DFT results

Crystal	Method	Remark	Result
amorphous zinc silicon indium tungsten oxide (Si/(Zn+Si+In+W) = 0.29, In/(Zn+Si+In+W) = 0.2, W/(Zn+Si+In+W) = 0.2)	r2SCAN with HSE06's shift	a learned potential made the glass	calculated band gap energy by the Tauc method 4.29 eV; n (λ = 633 nm) 1.795
amorphous zinc silicon tungsten oxide (Si/(Zn+Si+W) = 0.26, W/(Zn+Si+W) = 0.2)	r2SCAN with HSE06's shift	a learned potential made the glass	calculated band gap energy by the Tauc method 4.08 eV; n (λ = 633 nm) 1.821
a-S-Te-Ge (42 at.% Te and 8 at.% Ge, balance S)	r2SCAN with HSE06's shift	a learned potential made the glass; this method failed a lab check: Tauc gap, between like materials	calculated band gap energy by the Tauc method 0.797 eV
a-Te-Ge-S (25 at.% Ge and 15 at.% S, balance Te)	r2SCAN with HSE06's shift	a learned potential made the glass; this method failed a lab check: Tauc gap, between like materials	calculated band gap energy by the Tauc method 0.770 eV
amorphous Al54Si29Li17 oxide	r2SCAN with HSE06's shift	a learned potential made the glass	calculated band gap energy by the Tauc method 6.00 eV; n (λ = 633 nm) 1.591
a-HfZrON (32.7 at.% Hf, 5.8 at.% Zr, 30.8 at.% O and 30.8 at.% N)	r2SCAN with HSE06's shift	a learned potential made the glass	calculated band gap energy by the Tauc method 3.11 eV; n (λ = 633 nm) 2.511
amorphous zirconium niobium lanthanum oxide (Nb/(Zr+Nb+La) = 0.3, La/(Zr+Nb+La) = 0.2)	r2SCAN with HSE06's shift	a learned potential made the glass	calculated band gap energy by the Tauc method 4.70 eV; n (λ = 633 nm) 2.163
a-Ti-Si-O (cation ratio Ti:Si = 67:33)	r2SCAN with HSE06's shift	a learned potential made the glass	calculated band gap energy by the Tauc method 4.34 eV; n (λ = 633 nm) 2.051
amorphous Ta50Ti37Pb13 oxide	r2SCAN with HSE06's shift	a learned potential made the glass	calculated band gap energy by the Tauc method 4.11 eV; n (λ = 633 nm) 2.245
amorphous Si63B23Al14 oxide	r2SCAN with HSE06's shift	a learned potential made the glass	calculated band gap energy by the Tauc method 7.25 eV; n (λ = 633 nm) 1.494
amorphous Si83B17 oxide	r2SCAN with HSE06's shift	a learned potential made the glass	calculated band gap energy by the Tauc method 8.33 eV; n (λ = 633 nm) 1.472
amorphous Nb83Zr17 oxide	r2SCAN with HSE06's shift	a learned potential made the glass	calculated band gap energy by the Tauc method 4.29 eV
amorphous Ta58Sr42 oxide	r2SCAN with HSE06's shift	a learned potential made the glass	calculated band gap energy by the Tauc method 5.01 eV; n (λ = 633 nm) 1.926
a-Ge-S-Sn-Sb (31 at.% S, 14 at.% Sn and 5 at.% Sb, balance Ge)	r2SCAN with HSE06's shift	a learned potential made the glass; this method failed a lab check: Tauc gap, between like materials	calculated band gap energy by the Tauc method 0.471 eV
amorphous Bi50Ti50 oxide	r2SCAN with HSE06's shift	a learned potential made the glass	calculated band gap energy by the Tauc method 3.73 eV; n (λ = 633 nm) 2.408
amorphous Zn70W20Ge10 oxide	r2SCAN with HSE06's shift	a learned potential made the glass	calculated band gap energy by the Tauc method 3.64 eV; n (λ = 633 nm) 1.966